[HSE06 hybrid DFT] α-Al2O3, Ga-on-Al substitution, charge -1, spin 1/2, about C3 symmetry, nucleus: Al with 6 O at 1.85 to 1.99 Å, 3.37 Å from the atom with the most spin, mean of 3 alike (remark: this charge is never the stable one): ²⁷Al nuclear quadrupole coupling constant (NQCC) = -5.34 MHz, EFG asymmetry (Vxx − Vyy)/Vzz = 0.29, spin density integrated over the atom's Voronoi cell = 0.002 electrons, s-orbital spin population in the atom's PAW sphere = 0.001 electrons
[r2SCAN on HSE06 geometries] AlN, defect pair of a vacancy on the Al sublattice and a B-on-Al substitution, charge 0, spin 3/2, about C1 symmetry, nucleus: Al with 4 N at 1.86 to 1.91 Å, 5.28 Å from the atom with the most spin (remark: the sign means little, as η is near 1): ²⁷Al nuclear quadrupole coupling constant (NQCC) = -2.79 MHz
[PBEsol on HSE06 geometries] ferroelectric orthorhombic HfO2, Al-on-Hf substitution, charge +1, spin 1, about C1 symmetry, nucleus: Al with 6 O at 1.92 to 2.02 Å, part of the defect, 1.96 Å from the atom with the most spin (remark: a lower, rearranged state exists; the electron may be partly the host's own): ²⁷Al nuclear quadrupole coupling constant (NQCC) = 5.78 MHz, spin density integrated over the atom's Voronoi cell = -0.011 electrons
[r2SCAN on HSE06 geometries] OZn, defect pair of a vacancy on the Zn sublattice and an Al-on-Zn substitution, charge 0, spin 1/2, about C1 symmetry, nucleus: Al with 4 O at 1.73 to 1.80 Å, part of the defect, 5.26 Å from the atom with the most spin: ²⁷Al nuclear quadrupole coupling constant (NQCC) = -6.00 MHz, spin density integrated over the atom's Voronoi cell = 0.000 electrons
[DD-PBE0 on HSE06 geometries] Si, defect pair of Au at a substitutional site and Al at a substitutional site, charge +1, spin 1/2, about Cs symmetry, nucleus: Al with 3 Si at 2.42 to 2.44 Å and 1 Au at 2.56 Å, part of the defect, 3.98 Å from the atom with the most spin: ²⁷Al nuclear quadrupole coupling constant (NQCC) = 17.0 MHz, spin density integrated over the atom's Voronoi cell = 0.016 electrons